Relaxed structures from a DFT study of the reaction O-Ni(C5H5)* + H2O + H2O → O-Ni(OH)* + CpH + H2O (co-reactant's ligand exchange; following O-H* + NiCp2 → O-Ni(C5H5)* + CpH; the grafted Ni is bonded to one O of the surface) on α-cristobalite SiO2(101) with 4.9 single silanols per nm²

They can include metastable forms and reference structures, such as a clean host or a free molecule. Learned potentials proposed many of the starting structures, and made any amorphous part.

A slab (C5H20NiO64Si32, net moment 2 μB), relaxed in r2SCAN+rVV10 with the first 40 atoms held:
122
Lattice="12.8567 0 0 -2.0524 12.6918 0 0 0 25" pbc="T T F"
H 7.08 2.814 6
H 3.353 5.987 6
H -0.375 9.16 6
H 8.755 12.333 6
H 1.73 0.184 6.474
H 10.859 3.357 6.474
H 7.132 6.53 6.474
H 3.405 9.703 6.474
O 5.86 1.102 7.332
O 2.133 4.275 7.332
O 11.262 7.448 7.332
O 7.535 10.621 7.332
Si 6.589 2.542 7.355
Si 2.862 5.715 7.355
Si -0.866 8.888 7.355
Si 8.264 12.061 7.355
Si 2.254 0.294 7.843
O 9.266 0.518 7.774
Si 11.383 3.467 7.843
O 5.539 3.691 7.774
Si 7.656 6.64 7.843
O 1.812 6.864 7.774
Si 3.929 9.813 7.843
O 10.942 10.037 7.774
O 0 2.816 7.898
O 9.129 5.989 7.898
O 5.402 9.162 7.898
O 1.675 12.335 7.898
Si 5.232 0.017 8.345
O 2.383 1.84 8.29
Si 1.505 3.19 8.345
O 11.512 5.013 8.29
Si 10.634 6.363 8.345
O 7.785 8.186 8.29
Si 6.907 9.536 8.345
O 4.058 11.358 8.29
O 7.806 2.577 8.414
O 4.078 5.75 8.414
O 0.351 8.923 8.414
O 9.48 12.096 8.414
Si 1.646 8.065 8.85
Si 9.107 1.72 8.85
O 10.408 2.676 8.863
Si 5.377 4.894 8.858
O 6.681 5.846 8.864
O 2.954 9.015 8.866
Si 10.781 11.239 8.85
O -0.775 12.196 8.863
O 5.265 0.642 9.832
O 1.531 3.829 9.824
O 10.645 7.002 9.825
O 6.937 10.152 9.835
O 8.928 1.142 10.346
O 1.4 7.498 10.341
O 5.179 4.346 10.366
O 10.602 10.668 10.351
O 0.049 2.172 11.227
O 1.754 11.647 11.225
Si 4.597 0.372 11.272
Si 0.854 3.579 11.261
O 9.193 5.354 11.264
Si 9.985 6.767 11.275
O 5.464 8.51 11.274
Si 6.271 9.917 11.283
O 3.574 1.579 11.604
O -0.157 4.787 11.6
O 8.977 7.981 11.614
O 5.264 11.138 11.596
Si 9.383 1.363 11.883
Si 5.642 4.531 11.91
Si 1.916 7.669 11.864
Si 11.079 10.89 11.882
O 3.383 7.026 12.006
O 7.118 3.922 12.132
O -0.316 10.263 12.142
O 10.853 0.748 12.16
O 9.502 2.929 12.256
O 5.742 6.085 12.346
O 2.06 9.229 12.276
O -1.659 12.458 12.253
O 5.73 0.358 12.422
Si 12.403 1.135 12.37
O 2.011 3.567 12.391
Si 8.662 4.304 12.386
O 11.157 6.778 12.387
Si 4.896 7.46 12.378
O 7.424 9.916 12.419
Si 1.238 10.617 12.371
Si 3.335 2.705 12.744
O 8.322 0.594 12.822
O 4.599 3.709 12.837
Si -0.391 5.905 12.751
O 0.887 6.893 12.841
Si 8.779 9.098 12.774
O 10.01 10.145 12.835
Si 5.035 12.227 12.782
O -0.229 1.816 13.838
O 1.47 11.309 13.833
O 8.839 4.959 13.864
O 5.044 8.097 13.863
H 4.882 9.041 13.978
H 0.68 1.786 14.17
O 2.985 1.977 14.161
H 9.747 5.094 14.169
O -0.742 5.177 14.164
O 8.688 8.42 14.242
H 2.372 11.261 14.176
O 4.849 11.472 14.188
H 3.332 1.088 14.29
H -0.412 4.281 14.294
H 8.19 7.6 14.317
H 8.838 11.67 14.652
H 9.727 1.266 15.443
Ni 6.102 11.561 15.487
C 8.213 11.794 15.524
C 9.652 0.313 15.944
H 8.086 9.722 16.328
C 7.809 10.761 16.415
C 8.864 0.031 17.095
C 6.945 11.335 17.389
H 8.25 0.738 17.631
H 6.455 10.808 18.192

A slab (H16NiO65Si32), relaxed in r2SCAN+rVV10 with the first 40 atoms held:
114
Lattice="12.8567 0 0 -2.0524 12.6918 0 0 0 25" pbc="T T F"
H 7.08 2.814 6
H 3.353 5.987 6
H -0.375 9.16 6
H 8.755 12.333 6
H 1.73 0.184 6.474
H 10.859 3.357 6.474
H 7.132 6.53 6.474
H 3.405 9.703 6.474
O 5.86 1.102 7.332
O 2.133 4.275 7.332
O 11.262 7.448 7.332
O 7.535 10.621 7.332
Si 6.589 2.542 7.355
Si 2.862 5.715 7.355
Si -0.866 8.888 7.355
Si 8.264 12.061 7.355
Si 2.254 0.294 7.843
O 9.266 0.518 7.774
Si 11.383 3.467 7.843
O 5.539 3.691 7.774
Si 7.656 6.64 7.843
O 1.812 6.864 7.774
Si 3.929 9.813 7.843
O 10.942 10.037 7.774
O 0 2.816 7.898
O 9.129 5.989 7.898
O 5.402 9.162 7.898
O 1.675 12.335 7.898
Si 5.232 0.017 8.345
O 2.383 1.84 8.29
Si 1.505 3.19 8.345
O 11.512 5.013 8.29
Si 10.634 6.363 8.345
O 7.785 8.186 8.29
Si 6.907 9.536 8.345
O 4.058 11.358 8.29
O 7.806 2.577 8.414
O 4.078 5.75 8.414
O 0.351 8.923 8.414
O 9.48 12.096 8.414
Si 1.643 8.063 8.839
Si 9.107 1.72 8.853
O 10.409 2.675 8.864
Si 5.375 4.89 8.855
O 6.677 5.851 8.866
O 2.956 9.01 8.869
Si 10.783 11.237 8.852
O -0.773 12.194 8.864
O 5.244 0.662 9.812
O 1.559 3.842 9.819
O 10.706 6.996 9.824
O 6.869 10.175 9.852
O 8.941 1.139 10.35
O 1.385 7.447 10.305
O 10.615 10.641 10.344
O 5.187 4.324 10.36
O 0.368 2.017 11.242
O 9.414 5.205 11.229
Si 4.783 0.322 11.316
Si 1.023 3.492 11.299
Si 10.166 6.635 11.295
O 5.75 8.342 11.322
Si 6.457 9.803 11.368
O 2.084 11.539 11.361
O -0.063 4.595 11.744
O 3.52 6.878 11.724
O 9.099 7.764 11.729
Si 9.568 1.278 11.84
O 3.691 1.412 11.778
Si 2.037 7.543 11.772
Si -1.589 10.768 11.825
O 11.059 0.676 11.901
O 7.277 3.821 11.922
Si 5.777 4.394 11.867
O -0.097 10.164 11.871
O 5.37 10.807 12.083
O 6.102 0.458 12.229
Si 4.983 7.275 12.249
O 2.247 9.074 12.229
Si 12.579 1.001 12.33
O 9.638 2.816 12.321
O 2.251 3.55 12.348
Si 8.798 4.188 12.334
O 7.732 9.857 12.344
O -1.501 12.308 12.291
O 5.847 5.934 12.399
O 11.365 6.663 12.369
Si 1.413 10.463 12.379
O 8.646 0.406 12.831
Si 3.489 2.631 12.82
Si -0.201 5.796 12.829
O 1.117 6.735 12.813
Si 9.012 8.973 12.792
O 10.319 9.915 12.824
O 4.826 3.544 12.852
Si 5.216 12.279 12.923
O 4.856 8.072 13.698
O -0.246 1.662 13.808
O 8.953 4.815 13.821
Ni 4.609 10 13.884
O 1.486 10.976 13.901
H 8.694 5.727 13.993
H 0.614 1.798 14.223
O 8.775 8.263 14.234
O 3.081 2.058 14.283
O -0.351 5.256 14.34
H 4.285 7.784 14.43
O 4.818 11.747 14.363
H 11.768 4.67 14.531
H 2.129 10.487 14.48
H 3.5 1.244 14.578
H 8.961 8.756 15.035
O 3.448 9.565 15.215
H 3.663 10.104 15.985

A slab (H16NiO65Si32, net moment 2 μB), relaxed in r2SCAN+rVV10 with the first 40 atoms held:
114
Lattice="12.8567 0 0 -2.0524 12.6918 0 0 0 25" pbc="T T F"
H 7.08 2.814 6
H 3.353 5.987 6
H -0.375 9.16 6
H 8.755 12.333 6
H 1.73 0.184 6.474
H 10.859 3.357 6.474
H 7.132 6.53 6.474
H 3.405 9.703 6.474
O 5.86 1.102 7.332
O 2.133 4.275 7.332
O 11.262 7.448 7.332
O 7.535 10.621 7.332
Si 6.589 2.542 7.355
Si 2.862 5.715 7.355
Si -0.866 8.888 7.355
Si 8.264 12.061 7.355
Si 2.254 0.294 7.843
O 9.266 0.518 7.774
Si 11.383 3.467 7.843
O 5.539 3.691 7.774
Si 7.656 6.64 7.843
O 1.812 6.864 7.774
Si 3.929 9.813 7.843
O 10.942 10.037 7.774
O 0 2.816 7.898
O 9.129 5.989 7.898
O 5.402 9.162 7.898
O 1.675 12.335 7.898
Si 5.232 0.017 8.345
O 2.383 1.84 8.29
Si 1.505 3.19 8.345
O 11.512 5.013 8.29
Si 10.634 6.363 8.345
O 7.785 8.186 8.29
Si 6.907 9.536 8.345
O 4.058 11.358 8.29
O 7.806 2.577 8.414
O 4.078 5.75 8.414
O 0.351 8.923 8.414
O 9.48 12.096 8.414
Si 1.65 8.065 8.844
Si 10.776 11.238 8.848
Si 9.106 1.719 8.856
O 10.407 2.677 8.863
Si 5.376 4.895 8.853
O 6.681 5.847 8.865
O 2.953 9.019 8.865
O -0.775 12.188 8.864
O 5.262 0.617 9.844
O 1.512 3.835 9.826
O 10.664 7.002 9.826
O 6.969 10.163 9.824
O 1.466 7.456 10.329
O 10.541 10.656 10.335
O 8.92 1.159 10.357
O 5.164 4.37 10.367
O 5.456 8.551 11.243
Si 4.636 0.43 11.32
O 0.119 2.186 11.302
Si 0.887 3.61 11.296
O 9.216 5.349 11.263
Si 10.019 6.752 11.278
Si 6.278 9.958 11.257
O 1.685 11.777 11.355
O 5.296 11.191 11.541
O 3.69 1.703 11.625
O 8.985 7.953 11.615
O -0.123 4.821 11.655
Si 1.939 7.724 11.848
Si 11.079 10.864 11.846
Si 9.416 1.352 11.89
Si 5.684 4.56 11.889
O -0.326 10.188 12.001
O 10.893 0.736 12.085
O 7.147 3.92 12.061
O 3.407 7.094 12.13
O 2.092 9.297 12.153
O -1.634 12.423 12.224
O 9.524 2.917 12.285
O 5.821 6.137 12.29
Si 4.943 7.484 12.334
O 5.797 0.387 12.44
Si 12.433 1.105 12.388
O 2.077 3.645 12.388
Si 8.689 4.287 12.375
O 11.17 6.769 12.407
O 7.421 9.894 12.402
Si 1.188 10.627 12.376
Si 8.783 9.095 12.738
O 8.383 0.575 12.848
Si 3.396 2.8 12.775
Si -0.337 5.955 12.799
O 0.904 6.996 12.845
O 10.034 10.105 12.836
Si 5.088 12.226 12.793
O 4.648 3.826 12.884
O 5.127 8.192 13.843
O 12.576 1.702 13.887
O 8.93 4.888 13.866
O 1.339 11.149 13.898
H 8.724 5.813 14.034
O 4.958 11.399 14.146
H 0.611 1.856 14.222
O 3.043 2.084 14.19
H 6.047 8.21 14.151
O 8.532 8.324 14.166
O -0.445 5.335 14.285
H 3.509 1.276 14.425
H 11.709 4.701 14.457
H 1.61 10.446 14.531
Ni 4.142 9.886 14.633
H 9.015 8.641 14.932
H 2.414 8.241 15.003
O 2.635 9.148 15.238

A slab (H16NiO65Si32, net moment 2 μB), relaxed in r2SCAN+rVV10 with the first 40 atoms held:
114
Lattice="12.8567 0 0 -2.0524 12.6918 0 0 0 25" pbc="T T F"
H 7.08 2.814 6
H 3.353 5.987 6
H -0.375 9.16 6
H 8.755 12.333 6
H 1.73 0.184 6.474
H 10.859 3.357 6.474
H 7.132 6.53 6.474
H 3.405 9.703 6.474
O 5.86 1.102 7.332
O 2.133 4.275 7.332
O 11.262 7.448 7.332
O 7.535 10.621 7.332
Si 6.589 2.542 7.355
Si 2.862 5.715 7.355
Si -0.866 8.888 7.355
Si 8.264 12.061 7.355
Si 2.254 0.294 7.843
O 9.266 0.518 7.774
Si 11.383 3.467 7.843
O 5.539 3.691 7.774
Si 7.656 6.64 7.843
O 1.812 6.864 7.774
Si 3.929 9.813 7.843
O 10.942 10.037 7.774
O 0 2.816 7.898
O 9.129 5.989 7.898
O 5.402 9.162 7.898
O 1.675 12.335 7.898
Si 5.232 0.017 8.345
O 2.383 1.84 8.29
Si 1.505 3.19 8.345
O 11.512 5.013 8.29
Si 10.634 6.363 8.345
O 7.785 8.186 8.29
Si 6.907 9.536 8.345
O 4.058 11.358 8.29
O 7.806 2.577 8.414
O 4.078 5.75 8.414
O 0.351 8.923 8.414
O 9.48 12.096 8.414
Si 1.648 8.067 8.846
Si 9.104 1.72 8.859
O 10.408 2.673 8.863
Si 5.376 4.893 8.85
O 6.678 5.849 8.866
O 2.956 9.015 8.865
Si 10.781 11.237 8.854
O -0.775 12.194 8.862
O 5.265 0.658 9.823
O 1.501 3.825 9.83
O 10.674 6.994 9.823
O 6.959 10.139 9.84
O 1.432 7.499 10.341
O 10.602 10.654 10.349
O 8.898 1.173 10.364
O 5.157 4.347 10.356
O 1.732 11.691 11.214
Si 4.587 0.407 11.261
O 0.053 2.197 11.298
Si 0.849 3.607 11.291
O 9.175 5.373 11.257
Si 9.999 6.77 11.264
O 5.438 8.559 11.304
Si 6.284 9.951 11.283
O 3.579 1.622 11.593
O -0.145 4.831 11.639
O 8.999 8.003 11.556
O 5.295 11.19 11.551
Si 9.369 1.375 11.905
Si 5.65 4.514 11.886
Si 1.914 7.717 11.866
Si 11.063 10.883 11.887
O 10.834 0.742 12.119
O 7.124 3.91 12.078
O 3.382 7.066 12.071
O -0.318 10.274 12.149
O 2.078 9.281 12.239
O -1.686 12.452 12.237
O 9.487 2.938 12.304
O 5.76 6.086 12.313
Si 4.911 7.449 12.338
O 5.728 0.392 12.404
Si 12.375 1.127 12.4
O 2.037 3.611 12.389
Si 8.66 4.32 12.383
O 11.14 6.768 12.404
O 7.41 9.905 12.446
Si 1.23 10.655 12.361
Si 3.341 2.732 12.751
O 4.613 3.734 12.846
Si -0.372 5.951 12.797
O 0.882 6.972 12.846
Si 8.774 9.061 12.762
O 10.007 10.108 12.833
Si 5.022 12.25 12.759
O 8.314 0.596 12.855
O 1.478 11.341 13.822
O 12.513 1.733 13.894
O 8.897 4.95 13.861
O 5.114 8.109 13.863
H 8.784 5.902 13.995
O 8.593 8.194 14.112
H 2.399 11.35 14.116
O 4.757 11.428 14.117
H 0.537 1.958 14.215
O 3.021 2.004 14.167
H 3.287 1.083 14.265
O -0.502 5.305 14.269
H 11.546 4.822 14.466
H 5.535 7.524 14.508
H 7.949 8.502 14.797
Ni 5.455 9.933 14.791
O 6.659 8.995 15.754
H 6.979 9.407 16.562

A slab (H16NiO65Si32, net moment 2 μB), relaxed in r2SCAN+rVV10 with the first 40 atoms held:
114
Lattice="12.8567 0 0 -2.0524 12.6918 0 0 0 25" pbc="T T F"
H 7.08 2.814 6
H 3.353 5.987 6
H -0.375 9.16 6
H 8.755 12.333 6
H 1.73 0.184 6.474
H 10.859 3.357 6.474
H 7.132 6.53 6.474
H 3.405 9.703 6.474
O 5.86 1.102 7.332
O 2.133 4.275 7.332
O 11.262 7.448 7.332
O 7.535 10.621 7.332
Si 6.589 2.542 7.355
Si 2.862 5.715 7.355
Si -0.866 8.888 7.355
Si 8.264 12.061 7.355
Si 2.254 0.294 7.843
O 9.266 0.518 7.774
Si 11.383 3.467 7.843
O 5.539 3.691 7.774
Si 7.656 6.64 7.843
O 1.812 6.864 7.774
Si 3.929 9.813 7.843
O 10.942 10.037 7.774
O 0 2.816 7.898
O 9.129 5.989 7.898
O 5.402 9.162 7.898
O 1.675 12.335 7.898
Si 5.232 0.017 8.345
O 2.383 1.84 8.29
Si 1.505 3.19 8.345
O 11.512 5.013 8.29
Si 10.634 6.363 8.345
O 7.785 8.186 8.29
Si 6.907 9.536 8.345
O 4.058 11.358 8.29
O 7.806 2.577 8.414
O 4.078 5.75 8.414
O 0.351 8.923 8.414
O 9.48 12.096 8.414
Si 1.648 8.067 8.846
Si 9.104 1.72 8.859
O 10.408 2.673 8.863
Si 5.376 4.893 8.851
O 6.678 5.849 8.866
O 2.956 9.016 8.865
Si 10.781 11.237 8.854
O -0.775 12.194 8.862
O 5.266 0.658 9.824
O 1.502 3.826 9.829
O 10.675 6.992 9.825
O 6.959 10.138 9.84
O 1.433 7.5 10.341
O 10.6 10.656 10.35
O 8.898 1.172 10.364
O 5.154 4.347 10.356
O 1.735 11.688 11.213
Si 4.589 0.405 11.261
O 0.056 2.194 11.295
Si 0.85 3.605 11.29
O 9.175 5.371 11.258
Si 10.001 6.767 11.266
O 5.441 8.555 11.305
Si 6.286 9.948 11.284
O 3.58 1.619 11.595
O -0.145 4.827 11.637
O 9.002 8.001 11.559
O 5.296 11.187 11.552
Si 9.369 1.374 11.904
Si 5.649 4.512 11.886
Si 1.915 7.717 11.867
Si 11.064 10.883 11.887
O 10.836 0.742 12.117
O 7.123 3.905 12.072
O 3.384 7.065 12.07
O -0.318 10.273 12.144
O 2.079 9.28 12.243
O -1.685 12.451 12.242
O 9.486 2.936 12.304
O 5.76 6.083 12.315
Si 4.913 7.447 12.34
O 5.73 0.389 12.405
Si 12.376 1.127 12.398
O 2.038 3.61 12.388
Si 8.658 4.317 12.383
O 11.141 6.762 12.406
O 7.413 9.904 12.446
Si 1.23 10.653 12.36
Si 3.341 2.73 12.751
O 4.614 3.73 12.847
Si -0.369 5.946 12.797
O 0.882 6.97 12.844
Si 8.776 9.061 12.763
O 10.009 10.107 12.834
Si 5.024 12.246 12.76
O 8.316 0.593 12.854
O 1.472 11.341 13.821
O 12.514 1.74 13.89
O 8.887 4.945 13.862
O 5.113 8.109 13.864
H 8.785 5.896 13.998
O 8.596 8.195 14.115
H 2.391 11.348 14.121
O 4.761 11.425 14.118
H 0.54 1.955 14.213
O 3.018 2.002 14.167
H 3.282 1.08 14.265
O -0.489 5.3 14.269
H 11.586 4.774 14.46
H 5.539 7.529 14.51
H 7.951 8.503 14.8
Ni 5.462 9.933 14.795
O 6.658 8.985 15.756
H 6.967 9.378 16.578

A slab (H16NiO65Si32), relaxed in r2SCAN+rVV10 with the first 40 atoms held:
114
Lattice="12.8567 0 0 -2.0524 12.6918 0 0 0 25" pbc="T T F"
H 7.08 2.814 6
H 3.353 5.987 6
H -0.375 9.16 6
H 8.755 12.333 6
H 1.73 0.184 6.474
H 10.859 3.357 6.474
H 7.132 6.53 6.474
H 3.405 9.703 6.474
O 5.86 1.102 7.332
O 2.133 4.275 7.332
O 11.262 7.448 7.332
O 7.535 10.621 7.332
Si 6.589 2.542 7.355
Si 2.862 5.715 7.355
Si -0.866 8.888 7.355
Si 8.264 12.061 7.355
Si 2.254 0.294 7.843
O 9.266 0.518 7.774
Si 11.383 3.467 7.843
O 5.539 3.691 7.774
Si 7.656 6.64 7.843
O 1.812 6.864 7.774
Si 3.929 9.813 7.843
O 10.942 10.037 7.774
O 0 2.816 7.898
O 9.129 5.989 7.898
O 5.402 9.162 7.898
O 1.675 12.335 7.898
Si 5.232 0.017 8.345
O 2.383 1.84 8.29
Si 1.505 3.19 8.345
O 11.512 5.013 8.29
Si 10.634 6.363 8.345
O 7.785 8.186 8.29
Si 6.907 9.536 8.345
O 4.058 11.358 8.29
O 7.806 2.577 8.414
O 4.078 5.75 8.414
O 0.351 8.923 8.414
O 9.48 12.096 8.414
Si 9.105 1.72 8.847
Si 10.775 11.239 8.848
O 10.408 2.673 8.864
Si 5.376 4.892 8.856
O 6.68 5.845 8.865
Si 1.648 8.068 8.86
O 2.957 9.015 8.864
O -0.772 12.188 8.865
O 5.302 0.624 9.838
O 1.551 3.813 9.833
O 10.641 6.997 9.829
O 6.953 10.151 9.832
O 8.9 1.137 10.337
O 10.528 10.686 10.341
O 5.173 4.328 10.358
O 1.43 7.552 10.377
O 0.089 2.125 11.211
O 1.834 11.589 11.232
Si 4.638 0.328 11.271
Si 0.892 3.53 11.274
O 9.216 5.335 11.274
Si 10.004 6.75 11.29
O 5.508 8.487 11.279
Si 6.314 9.893 11.283
O 3.594 1.523 11.578
O -0.113 4.735 11.636
O 5.298 11.112 11.597
O 8.999 7.955 11.661
Si 9.409 1.349 11.857
Si 5.663 4.496 11.895
Si 1.927 7.697 11.914
Si 11.072 10.859 11.852
O -0.315 10.209 11.95
O 10.873 0.703 12.059
O 7.14 3.882 12.088
O 3.406 7.077 12.056
O 9.537 2.909 12.237
Si 12.408 1.089 12.339
O 5.747 6.047 12.335
O -1.636 12.419 12.272
O 5.769 0.339 12.436
O 2.047 3.474 12.411
Si 8.678 4.273 12.379
O 11.194 6.74 12.383
Si 4.941 7.444 12.39
O 2.029 9.239 12.417
O 7.462 9.915 12.413
Si 1.185 10.618 12.365
Si 3.392 2.636 12.736
O 8.366 0.58 12.825
O 4.635 3.659 12.832
Si -0.36 5.868 12.769
Si 8.802 9.089 12.81
O 10.063 10.096 12.847
Si 5.089 12.223 12.75
O 0.912 6.862 12.856
O 12.551 1.802 13.803
O 1.114 11.435 13.766
O 8.803 4.893 13.871
O 5.177 8.058 13.876
H 2.994 0.89 14.017
H 4.989 8.992 14.024
O 4.944 11.391 14.149
O 3.209 1.828 14.151
H 9.684 5.108 14.198
O -0.698 5.151 14.189
H 0.521 1.669 14.275
H -0.465 4.22 14.271
O 8.672 8.457 14.29
H 1.82 11.533 14.427
H 7.915 7.89 14.461
H 4.669 0.781 15.291
Ni 4.375 12.101 15.594
O 2.751 12.592 15.688

A slab (H16NiO65Si32, net moment 2 μB), relaxed in r2SCAN+rVV10 with the first 40 atoms held:
114
Lattice="12.8567 0 0 -2.0524 12.6918 0 0 0 25" pbc="T T F"
H 7.08 2.814 6
H 3.353 5.987 6
H -0.375 9.16 6
H 8.755 12.333 6
H 1.73 0.184 6.474
H 10.859 3.357 6.474
H 7.132 6.53 6.474
H 3.405 9.703 6.474
O 5.86 1.102 7.332
O 2.133 4.275 7.332
O 11.262 7.448 7.332
O 7.535 10.621 7.332
Si 6.589 2.542 7.355
Si 2.862 5.715 7.355
Si -0.866 8.888 7.355
Si 8.264 12.061 7.355
Si 2.254 0.294 7.843
O 9.266 0.518 7.774
Si 11.383 3.467 7.843
O 5.539 3.691 7.774
Si 7.656 6.64 7.843
O 1.812 6.864 7.774
Si 3.929 9.813 7.843
O 10.942 10.037 7.774
O 0 2.816 7.898
O 9.129 5.989 7.898
O 5.402 9.162 7.898
O 1.675 12.335 7.898
Si 5.232 0.017 8.345
O 2.383 1.84 8.29
Si 1.505 3.19 8.345
O 11.512 5.013 8.29
Si 10.634 6.363 8.345
O 7.785 8.186 8.29
Si 6.907 9.536 8.345
O 4.058 11.358 8.29
O 7.806 2.577 8.414
O 4.078 5.75 8.414
O 0.351 8.923 8.414
O 9.48 12.096 8.414
Si 1.648 8.065 8.849
Si 10.78 11.241 8.846
Si 9.107 1.717 8.859
O 10.408 2.675 8.863
Si 5.376 4.891 8.859
O 6.68 5.845 8.864
O 2.951 9.021 8.867
O -0.77 12.191 8.866
O 5.232 0.659 9.825
O 1.539 3.853 9.809
O 10.639 6.998 9.829
O 6.953 10.158 9.829
O 1.424 7.501 10.346
O 10.59 10.676 10.346
O 8.94 1.135 10.358
O 5.173 4.335 10.364
O 0.138 2.145 11.213
Si 4.635 0.425 11.298
Si 0.886 3.583 11.252
O 9.236 5.333 11.292
Si 10.005 6.757 11.293
O 5.49 8.506 11.264
Si 6.298 9.912 11.278
O 1.827 11.672 11.32
O -0.158 4.763 11.599
O 5.285 11.128 11.59
O 3.59 1.587 11.685
O 8.995 7.964 11.65
Si 9.433 1.335 11.893
Si 5.671 4.515 11.899
Si 1.95 7.642 11.867
Si 11.082 10.879 11.87
O 3.424 7.024 12.018
O 10.924 0.751 12.121
O 7.143 3.892 12.085
O -0.298 10.24 12.081
O 9.522 2.9 12.272
O 5.786 6.073 12.317
O 2.085 9.21 12.291
Si 1.246 10.573 12.338
O -1.605 12.434 12.276
O 5.837 0.453 12.37
Si 12.468 1.13 12.367
O 2.055 3.624 12.36
Si 8.679 4.274 12.394
O 11.197 6.781 12.385
Si 4.946 7.448 12.37
O 7.448 9.914 12.411
Si 3.345 2.75 12.8
Si -0.369 5.884 12.753
O 0.922 6.863 12.837
Si 8.794 9.096 12.801
O 10.051 10.116 12.837
Si 5.079 12.228 12.767
O 8.419 0.515 12.851
O 4.643 3.715 12.861
O -0.151 1.831 13.819
O 8.796 4.908 13.881
O 5.127 8.072 13.858
O 1.469 11.169 13.889
H 5.03 9.023 13.988
H 0.772 1.869 14.12
O 4.723 11.476 14.146
O 2.895 2.115 14.213
H 9.681 5.086 14.222
O -0.702 5.166 14.171
H -0.418 4.252 14.285
O 8.691 8.463 14.28
H 0.751 11.684 14.28
H 7.977 7.844 14.454
H 3.428 1.481 14.761
Ni 3.133 11.805 14.908
O 4.093 0.306 15.711
H 4.439 0.74 16.496
